formula  symmetry  case  functional  result
Ir<sub>4</sub>PdAl<sub>5</sub>  P4/mmm  -  DFT-r2SCAN  field gradient Vzz (Pd) 0.64 ×10²¹ V/m²; quadrupole coupling size (Pd) 10.2 MHz; highest NQR line (Pd) 3.05 MHz
CoP<sub>2</sub>O<sub>7</sub>  P2<sub>1</sub>  -  r2SCAN+U  electron mass (along a) 7.8 m_e; electron mass (along b) 45 m_e
ZnSb<sub>2</sub>  P2<sub>1</sub>/c  hole transport  HSE06+SOC  Seebeck coefficient at 300 K (doping 1e+21 per cm³) 17 μV/K
NaSr<sub>3</sub>MoO<sub>6</sub>  C2/c  -  r2SCAN+U  quadrupole coupling size (Mo) 3.97 MHz; highest NQR line (Mo) 1.19 MHz